First-principles data

r2SCAN predicts that Fe on C's site in 4H-SiC [P63mc] (4H polytype, quasi-cubic (k) C site, charge +1, 1 unpaired electron, Fe relaxed off the site, like an interstitial beside a vacancy) has a 2nd shortest Fe–C distance, counting neighbors of Fe and of its unrelaxed position of 2.23 angstrom, a Fe–C stretching force constant for the 2nd nearest C atom among the neighbors of Fe and of its initial site of 3.1 eV/Å², a 3rd shortest Fe–C distance, counting neighbors of Fe and of its unrelaxed position of 2.34 angstrom, a stretching constant k(Fe–C) for the 3rd nearest C among atoms neighboring Fe or its starting site of 1.5 eV/Å², a distance r(Fe–Si) to the 4th nearest Si (counting atoms neighbouring Fe or its site before relaxation) of 2.81 angstrom and a longitudinal spring constant between iron and its 4th nearest silicon atom among the neighbors of its relaxed and initial positions of -2.0 eV/Å².